Calculated properties

formula; system; theory; remark; isotropic ⁶⁷Zn hyperfine coupling constant [MHz]; principal ⁶⁷Zn HFCC (smallest in magnitude) [MHz]; principal ⁶⁷Zn HFCC (middle in magnitude) [MHz]; ⁶⁷Zn hyperfine principal value (largest in magnitude) [MHz]
amorphous gallium zinc oxide with an atomic Ga:Zn ratio of 1:2; "Zn atom (neighbours O at 1.91, 1.96, 1.99 and 2.03 Å; nearest metal Zn at 2.94 Å; 4.34 Å from the defect) at an O vacancy (charge +1; the missing O was bonded to 1 Ga and 3 Zn; nearest metals Ga at 2.0 Å, Zn at 2.2 Å, Zn at 2.3 Å, Zn at 2.7 Å and Zn at 3.3 Å)"; LAK on r²SCAN geometries; "not checked against measurements; a learned potential made the glass; the isotropic part lacks core polarization; this form is never the stable one in HSE06"; 10.1; 9.2; 9.8; 11.4
underdense amorphous InGaZnO₄ of density 5.24 g/cm³; "Zn atom (neighbours O at 1.90, 1.95, 2.03 and 2.30 Å; H at 1.76 Å; nearest metal Ga at 2.90 Å; 1.76 Å from the defect) at interstitial H (charge 0; as H on metal; nearest metals Zn at 1.8 Å, In at 2.7 Å, In at 3.0 Å, Zn at 3.4 Å and Zn at 3.5 Å)"; HSE06 on r²SCAN geometries; "a learned potential made the glass; the isotropic part lacks core polarization; this form is never the stable one in HSE06"; -24.4; 0.7; -31.7; -42.1